First-principles data

Within r²SCAN, the (010) surface of Ga5Ge in Cmmm (17.9 Å film) is found to have an avg. NN distance r<sub>NN</sub> of 2.750 Å, a film thickness t from the outermost nuclear positions of 15.79 Å and a shortest interatomic distance of 2.730 Å.
Within HSE06, a (100)-cut slab of Y<sub>2</sub>Ge<sub>3</sub>N<sub>4</sub>O<sub>3</sub> (~8 Å thick, indexed on the ordered crystal's axes) is found to have an ionization energy of 5.3 eV.
an orthorhombic In<sub>2</sub>GaP<sub>2</sub>Sb(010) slab in No. 44 (18.8 Å thick) was studied in vdW-DF-C09 (remark: doubtful: it includes the strain energy of another functional's geometry), where its surface formation energy equals 0.8 J m⁻².
Within r²SCAN, an orthorhombic Pd<sub>3</sub>Ag<sub>4</sub>(010) slab in No. 71 (9.9 Å thick) is found to have a surface formation energy of 1.4 J m⁻².